Computed values

According to DFT-HSE06, the (001) surface of TaNb₄Se₂S₂ (C2/m, monoclinic) (13.9 Å thick film) has an electronic density of states near the Fermi level (within about 0.2 eV) of 0.339 states/eV per atom.
At the DFT-PBEsol level, the (001) surface of MgS₂ (Pa3̄, cubic) (15.2 Å thick film) shows an E_vac − E_VBM of 5.6 eV.